Within DFT-LDA, cubic rocksalt (B1) Al$_{0.83}$Sc$_{0.17}$N with 16.7% gadolinium substitution on the cation sublattice (zero external stress, random alloy modelled by one Al$_{32}$Sc$_8$Gd$_8$N$_{48}$ SQS) (remark: not checked against measurements) is found to have a unit-cell edge length a of 4.294 angstrom.